DFT results

At the PBE0-D3(BJ) level, the gas-phase reaction AlH2(tBu) → AlH + isobutane (remark: not checked against measurements) shows a Δ‡H at 298 K (one step) of 212.4 kJ mol⁻¹ and an entropy of activation at 298 K and 1 bar (one step) of -14 J/(mol K).

At the CCSD(T)//PBE0-D3(BJ) level, the gas-phase reaction Ti(NMe2)3(NEt2) → Ti(NHEt)(NMe2)3 + C2H4 (remark: not checked against measurements) shows a Δ‡H at 298 K (one step) of 266.7 kJ mol⁻¹.

At the ωB97M-V//ωB97X-D3(BJ) level, Co(CH2CHCH2)(CO)3 + SiH2Cl2 → Co(SiHCl2)(CO)3 + CH3CHCH2 (silylation, gas phase) (remark: not checked against measurements; part of the path wasn't followed, so the barrier may be higher) shows a singlet TS enthalpy relative to isolated reactants (T = 298 K) of 69.8 kJ mol⁻¹.

At the r2SCAN-D4//PBE0-D3(BJ) level, the gas-phase reaction Zn(iPr)2 + NH3 → Zn(iPr)(NH2) + C3H8 (remark: not checked against measurements; the barrier from the reactants' complex may be much higher) shows an enthalpy of activation at 298 K (one step, relative to separated reactants) of 93.8 kJ mol⁻¹.

At the ωB97M(2)//PBE0-D3(BJ) level, the gas-phase reaction Zr(NEtMe)(OMe)3 → Zr(NHMe)(OMe)3 + C2H4 (remark: not checked against measurements) shows a Δ‡H at 298 K (one step) of 279.5 kJ mol⁻¹.

According to PBE0-D3(BJ)//ωB97X-D3(BJ), the metathesis reaction SiH3N(CH3)2 + BCl3 → SiH2ClN(CH3)2 + BHCl2 in the gas phase (remark: not checked against measurements) has a singlet TS enthalpy relative to isolated reactants (T = 298 K) of 28.9 kJ mol⁻¹.

According to ωB97M-V//PBE0-D3(BJ), the gas-phase reaction Zn(OiPr)2 + H2S → Zn(OiPr)(SH) + iPrOH (remark: not checked against measurements; the reactants first form a complex; the barrier from the reactants' complex may be much higher) has an enthalpy of activation at 298 K (one step, relative to separated reactants) of -14.7 kJ mol⁻¹, a ΔG‡ (298 K, 1 bar), one step, relative to separated reactants of 33 kJ mol⁻¹, a ΔG‡ (500 K, 1 bar), one step, relative to separated reactants of 66 kJ mol⁻¹ and a ΔG‡ (700 K, 1 bar), one step, relative to separated reactants of 98 kJ mol⁻¹.

According to CCSD(T)//PBE0-D3(BJ), the gas-phase reaction CF2CCHC(CF2)OH → CF2CCCCF2 + H2O (remark: the same calculation in ωB97M-V missed its lab check on main-group barriers) has a one-step enthalpy of activation, 298 K of 342.8 kJ mol⁻¹.